CdSe [R-3m]
functional: r²SCAN+D3(BJ)
bulk modulus: 29 GPa
experiment: CdSe (P63mc): bulk modulus 53 GPa

Sr$_{2}$MoO$_{5}$ [C2]
functional: CHGNet 0.3.0 (machine-learned potential)
bulk modulus: 50 GPa